Relaxed structures from a DFT study of the aqueous cleavage of the Si-O bond of Si(CH=CH2)(CH3)2-OSiH3 (a cluster model of a silylated oxide or low-k film) by H3PO4; 3 further explicit waters

They can include metastable forms and fragments. Learned potentials proposed many of the starting structures.

The reactants' complex (4 C, 21 H, 8 O, 1 P and 2 Si atoms, singlet), relaxed in B3LYP-D4 in a continuum of water:
36
pbc="F F F"
C 1.676 -0.498 2.341
C 2.303 -0.154 1.202
Si 1.697 1.145 0.012
C 0.267 2.11 0.691
C 3.111 2.223 -0.531
O 1.12 0.331 -1.359
Si 1.851 -0.416 -2.651
O -3.451 -1.561 -0.826
P -1.953 -1.329 -0.458
O -1.521 -0.129 -1.398
O -1.262 -2.633 -0.989
O -1.67 -1.054 0.978
O 1.075 -3.059 0.052
O -3.191 0.956 2.038
O -5.018 0.213 0.171
H 0.734 -0.028 2.646
H 2.076 -1.26 3.02
H 3.248 -0.665 0.966
H 0.588 2.704 1.562
H -0.12 2.803 -0.073
H -0.555 1.451 1.007
H 3.935 1.622 -0.953
H 3.512 2.785 0.328
H 2.786 2.948 -1.295
H 0.812 -1.206 -3.345
H 2.418 0.601 -3.568
H 2.936 -1.305 -2.17
H -4.11 -0.871 -0.442
H -0.553 0.103 -1.355
H -0.337 -2.808 -0.605
H 1.774 -3.246 -0.596
H 1.367 -2.253 0.516
H -2.757 1.804 1.856
H -2.555 0.272 1.713
H -5.79 -0.172 0.615
H -4.444 0.574 0.897

The products' complex (4 C, 21 H, 8 O, 1 P and 2 Si atoms, singlet), relaxed in B3LYP-D4 in a continuum of water:
36
pbc="F F F"
C -1.202 -0.236 -3.335
C -0.964 -0.17 -2.015
Si 0.225 -1.272 -1.111
C -0.567 -2.07 0.366
C 1.064 -2.489 -2.228
O -1.861 2.069 0.828
Si -3.262 1.261 1.175
O 1.63 2.249 -0.68
P 1.613 1.038 0.302
O 0.543 1.121 1.348
O 3.066 1.036 0.866
O 1.484 -0.274 -0.541
O 0.827 -0.706 3.389
O 3.444 -0.759 2.656
O -0.641 3.277 -1.286
H -0.695 -0.962 -3.981
H -1.917 0.43 -3.832
H -1.509 0.584 -1.432
H -1.047 -1.322 1.016
H 0.182 -2.616 0.962
H -1.338 -2.786 0.039
H 0.334 -3.208 -2.634
H 1.561 -1.986 -3.072
H 1.824 -3.056 -1.666
H -4.368 2.218 0.944
H -3.442 0.078 0.296
H -3.268 0.805 2.589
H 0.722 2.665 -0.93
H -0.979 1.664 1.063
H 3.261 0.302 1.562
H 0.338 -1.506 3.143
H 0.617 -0.056 2.676
H 3.681 -1.617 2.27
H 2.513 -0.865 2.99
H -0.636 4.239 -1.159
H -1.233 2.92 -0.578

A reactant or product on its own (4 C, 11 H, 4 O, 1 P and 1 Si atoms, singlet), relaxed in B3LYP-D4 in a continuum of water:
21
pbc="F F F"
C 0.529 1.714 -1.735
C 0.133 1.425 -0.483
Si -0.83 -0.099 -0.025
C -1.628 -0.915 -1.481
C -1.975 0.213 1.396
O 0.321 -1.241 0.543
P 1.801 -1.253 1.004
O 2.292 -2.564 1.456
O 2.699 -0.74 -0.201
O 1.809 -0.105 2.103
H 1.1 2.62 -1.97
H 0.296 1.059 -2.582
H 0.401 2.129 0.316
H -2.43 -0.278 -1.887
H -0.898 -1.106 -2.283
H -2.072 -1.878 -1.181
H -2.766 0.921 1.1
H -1.428 0.644 2.25
H -2.454 -0.723 1.725
H 2.43 0.115 -0.591
H 2.671 0.061 2.525
